At the r2SCAN+U level, the copper cadmium fluoride CuCdF4 (I4/mcm) shows a rigidity modulus of 36 GPa and an elastic modulus (E) of 98 GPa. According to r²SCAN, the strontium magnesium iridium oxide Sr2MgIrO6 (I4/m) has a net spin moment of 0.00 μB per atom. At the AMSET without the carriers' screening of phonons (r2SCAN's bands fitted to HSE06's, with spin-orbit coupling) level, chalcopyrite BeSnAs2 (I-42d) shows a relative contribution of polar optical phonons to hole scattering in the pure crystal at 900 K of 89 %, a p-type power factor anisotropy at 900 K (AMSET, best-axis peak over worst-axis value at the same doping) of 1.1, a peak thermoelectric power factor (PF) for holes along the most favorable axis calculated with AMSET at 900 K of 57.6 μW/(cm K²), a σ (p = 10¹⁹ cm⁻³, 900 K, AMSET) of 107 S/cm and an AMSET-calculated mobility at 900 K for a hole concentration of 10¹⁹ cm⁻³ of 67 cm²/(V s). According to r2SCAN+rVV10, ZnMnAl4S8 (P-4) has a rigidity modulus of 28 GPa and an elastic modulus (E) of 71 GPa. At the r²SCAN level, the platinum nickel germanide Pt2NiGe (P4/mmm) shows a rigidity modulus of 75 GPa and an elastic modulus (E) of 201 GPa. According to Ziman's formula (on r2SCAN's electron-phonon coupling, with PBEsol's spin-orbit correction), the iridium boride IrB3 (P63/mmc) has a r2SCAN phonon-limited temperature coefficient of resistivity α at room temperature with any correction for spin-orbit coupling of 0.386 % per K. According to r2SCAN+rVV10, the Hf-Fe compound Hf2Fe7 (C2/m) has a net spin moment of 1.73 μB per atom. According to Boltzmann equation in r2SCAN, Mg2GeO4 (C2/m) has an off-diagonal fraction κOD/κL at room temperature (BTE, r2SCAN) of 3.80 %, a lattice thermal conductivity anisotropy ratio κ_max/κ_min at room temperature (BTE, r2SCAN) of 1.46, a lattice contribution to the thermal conductivity along the least conducting axis at room temperature, calculated by solving the BTE with the r²SCAN functional of 10.45 W/mK, an average frequency-normalised phonon linewidth at room temperature (Boltzmann transport, r2SCAN) of 3.15 % and an average κL (r2SCAN, 300 K) of 12.6 W/mK. At the r²SCAN level, a (20-21) slab of hcp Pd shows an E_surf of 1.64 J/m2. As measured, Pd (fcc, Fm-3m) has a mean surface energy of 2.1 J/m². At the r2SCAN+U with the gap of HSE06, with independent particles level, SrV13O18 (P1) shows a k_film(193 nm) of 0.41 and an index of refraction of the film at 193 nm of 2.22. At the phonons alone in r2SCAN, at 300 K level, CaPtAl (Pnma) shows an electron MFP at room temperature from r²SCAN of 8.2 nm. At the HSE level, CdZn2S3 (Imm2) shows a calculated bandgap energy of 2.73 eV.